According to r2SCAN+rVV10, substitutional copper on the nickel site (Cu_Ni) (next to 12 Ni) in CoNi7 (Fm-3m) (1 of 28 replaced) has a near-Fermi-level density of states (DOS, window half-width ≈ 0.4 eV) of 1.038 states/eV per atom, a spin polarisation of the electronic states near the Fermi level of -73.68 %, a total spin magnetic moment of the cell of 27.39 μ_B and a largest local spin magnetic moment μ_spin of 1.965 μ_B. According to LDA, substitutional silver on the platinum site (Ag_Pt) in Pt2In3 (P-3m1) (8.33% Ag doping) has a near-Fermi-level density of states (DOS, window half-width ≈ 0.4 eV) of 0.279 states/eV per atom. At the PBEsol level, substitutional niobium on the titanium site (Nb_Ti) in Ti2CrCo (Fm-3m) (1 of 16 replaced) shows a near-Fermi-level density of states (DOS, window half-width ≈ 0.4 eV) of 1.037 states/eV per atom, a spin polarisation of the electronic states near the Fermi level of -20.94 %, a total spin magnetic moment of the cell of 3.308 μ_B and a largest local spin magnetic moment μ_spin of 0.474 μ_B. According to rMS-RPBEl, substitutional molybdenum on the silicon site (Mo_Si) in TiSi2 (P3_212) (1 of 18 replaced) has a near-Fermi-level density of states (DOS, window half-width ≈ 0.4 eV) of 0.463 states/eV per atom. At the v2-sregTM level, substitutional lead on the magnesium site (Pb_Mg) in Mg2Fe3Sn (R-3m) (1 of 8 replaced) shows a near-Fermi-level density of states (DOS, window half-width ≈ 0.4 eV) of 0.732 states/eV per atom, a spin polarisation of the electronic states near the Fermi level of -44.67 %, a total spin magnetic moment of the cell of 24.25 μ_B and a largest local spin magnetic moment μ_spin of 2.173 μ_B. According to vdW-DF-C09, Pt2BiSb (P-6m2) has a near-Fermi-level density of states (DOS, window half-width ≈ 0.4 eV) of 0.504 states/eV per atom. According to PBEsol, Ti2TaNbC2 (P3m1) has a near-Fermi-level density of states (DOS, window half-width ≈ 0.4 eV) of 0.730 states/eV per atom. According to PBEsol, SnPt15Al8 (Cm) has a near-Fermi-level density of states (DOS, window half-width ≈ 0.4 eV) of 0.308 states/eV per atom. According to HSE06, a neutral Bi vacancy (next to 2 Bi, 1 Sb and 3 Sn) in Sn3SbBi3 (P-1) (28-atom cell) has a near-Fermi-level density of states (DOS, window half-width ≈ 0.4 eV) of 0.487 states/eV per atom. According to AM05, Cu4Te2S (P2_1/m) has a near-Fermi-level density of states (DOS, window half-width ≈ 0.4 eV) of 0.475 states/eV per atom. At the PBEsol level, LaRhSiN (P4/nmm) shows a near-Fermi-level density of states (DOS, window half-width ≈ 0.4 eV) of 0.363 states/eV per atom. According to HSE06, Nb2AlC MAX phase (P6_3/mmc) has a near-Fermi-level density of states (DOS, window half-width ≈ 0.4 eV) of 0.302 states/eV per atom. According to HSE06, Ir3Si (I4/mcm) has a near-Fermi-level density of states (DOS, window half-width ≈ 0.4 eV) of 0.378 states/eV per atom. According to SG4, Sc4C2F (R-3m) has a near-Fermi-level density of states (DOS, window half-width ≈ 0.4 eV) of 0.598 states/eV per atom. At the HSE06 level, Au substituting for Zn in La4Ag3Zn (P4/mmm) (1 in 4) shows a near-Fermi-level density of states (DOS, window half-width ≈ 0.4 eV) of 0.797 states/eV per atom. At the HSE06 level, Sc substituting for Zr in ZrMoSi4C6 (Pmm2) (1 in 4) shows a near-Fermi-level density of states (DOS, window half-width ≈ 0.4 eV) of 0.143 states/eV per atom. At the r2SCAN+D3(BJ) level, neutral hydrogen in an interstitial position (H_i) in La2ZnGe (Fm-3m) (calculated in a cell of 32 atoms) shows a near-Fermi-level density of states (DOS, window half-width ≈ 0.4 eV) of 0.616 states/eV per atom. At the r²SCAN level, a neutral yttrium-on-palladium antisite (Y_Pd) in Y3Pd3Ag2 (P6_3/mcm) (calculated in a cell of 32 atoms) shows a near-Fermi-level density of states (DOS, window half-width ≈ 0.4 eV) of 0.593 states/eV per atom. According to mBEEF, MgCoNi2C (P4/mmm) has a near-Fermi-level density of states (DOS, window half-width ≈ 0.4 eV) of 0.607 states/eV per atom. According to HSE03, TiTa2Mo5 (I4/mmm) has a near-Fermi-level density of states (DOS, window half-width ≈ 0.4 eV) of 0.740 states/eV per atom. At the vdW-DF-C09 level, a neutral vacant selenium site (Va_Se) in TaMoS3Se (R3m) (calculated in a cell of 24 atoms) (remark: doubtful: the cells may differ in a second way, such as a distortion that only some of them made, so their differences needn't come from the stated change) shows a near-Fermi-level density of states (DOS, window half-width ≈ 0.4 eV) of 0.473 states/eV per atom. According to r²SCAN, UOSe (P4/nmm) (remark: doubtful: the run may have ended in a false, metastable or unconverged electronic or spin state) has a near-Fermi-level density of states (DOS, window half-width ≈ 0.4 eV) of 1.675 states/eV per atom and a spin polarisation of the electronic states near the Fermi level of 99.24 %. At the HSE03 level, a neutral palladium-on-titanium antisite (Pd_Ti) in MgTiPd (P4/nmm) (calculated in a cell of 54 atoms) shows a near-Fermi-level density of states (DOS, window half-width ≈ 0.4 eV) of 0.446 states/eV per atom. At the BEEF-vdW level, neutral interstitial calcium (Ca_i) in Ca2TiRh4As3 (P-4m2) (calculated in a cell of 30 atoms) shows a near-Fermi-level density of states (DOS, window half-width ≈ 0.4 eV) of 0.582 states/eV per atom. According to PBEsol, Hf2Zr2GaSi (C2) has a near-Fermi-level density of states (DOS, window half-width ≈ 0.4 eV) of 0.805 states/eV per atom, an isotropic shear modulus μ (Hill approximation) of 79.99 GPa, a Hill-averaged Young's modulus of 199.2 GPa, a max. Γ phonon freq. (computed cell) of 319.7 cm^-1, an energy relative to the composition-weighted average of Zr4GaSi and Hf4GaSi in their I422 forms of 3.497 meV/atom and a Poisson's ratio from the Hill-averaged bulk and shear moduli of 0.245. At the r2SCAN-L level, substitutional cadmium on the manganese site (Cd_Mn) in L21 MnCo2Si (12.5% Cd doping) shows a near-Fermi-level density of states (DOS, window half-width ≈ 0.4 eV) of 0.348 states/eV per atom, a spin polarisation of the electronic states near the Fermi level of 80.01 %, a total spin magnetic moment of the cell of 35 μ_B and a largest local spin magnetic moment μ_spin of 3.054 μ_B. According to r²SCAN, substitutional niobium on the titanium site (Nb_Ti) (next to 8 Rh and 4 Ti) in Ti3IrRh2 (P4/mmm) (1 of 12 replaced) has a near-Fermi-level density of states (DOS, window half-width ≈ 0.4 eV) of 0.905 states/eV per atom. According to TM, a neutral vacant zirconium site (Va_Zr) in HfZrCGe (P-6m2) (calculated in a cell of 32 atoms) has a near-Fermi-level density of states (DOS, window half-width ≈ 0.4 eV) of 0.313 states/eV per atom. According to r2SCAN+rVV10, Sn2GeTe4 (P-1) has a near-Fermi-level density of states (DOS, window half-width ≈ 0.4 eV) of 0.367 states/eV per atom. At the r²SCAN level, substitutional chromium on the iron site (Cr_Fe) (site 3 of 4) in Fe13Si3 (Pm-3m) (1 of 26 replaced) shows a near-Fermi-level density of states (DOS, window half-width ≈ 0.4 eV) of 0.754 states/eV per atom, a spin polarisation of the electronic states near the Fermi level of -34.69 %, a total spin magnetic moment of the cell of 59.33 μ_B and a largest local spin magnetic moment μ_spin of 2.776 μ_B. According to r2SCAN+SOC, a neutral rhodium-on-tin antisite (Rh_Sn) in Rh2PtSn (P4/mmm) (calculated in a cell of 32 atoms) has a near-Fermi-level density of states (DOS, window half-width ≈ 0.4 eV) of 0.895 states/eV per atom. According to MS-B86bl, substitutional copper on the cobalt site (Cu_Co) (site 3 of 3) in FeCo3B4 (Pm) (16.7% Cu doping) has a near-Fermi-level density of states (DOS, window half-width ≈ 0.4 eV) of 0.361 states/eV per atom, a spin polarisation of the electronic states near the Fermi level of -8.40 %, a total spin magnetic moment of the cell of 1.532 μ_B and a largest local spin magnetic moment μ_spin of 1.074 μ_B.